AgMg2InTe4 (space group I-42m) was studied in an optimally tuned hybrid (PBE-based), where its tuned amount of Fock exchange in the short range equals 36.9 % and its Wannier function spread (tuning orbital) equals 3.05 Å².
wurtzite-kesterite Cu$_2$S$_4$SiZn was studied in an optimally tuned hybrid (PBE-based), where its tuned amount of Fock exchange in the short range equals 26.1 % and its Wannier function spread (tuning orbital) equals 4.18 Å².